- Al3Ni2La [#191], V_{Ni}⁰, 54-atom cell: r²SCAN density of states within about 0.4 eV of the Fermi energy 0.613 states/eV per atom
- Al3Zn2Y3 [#63], Al_{Zn}⁰, 48-atom cell: r²SCAN density of states within about 0.4 eV of the Fermi energy 0.628 states/eV per atom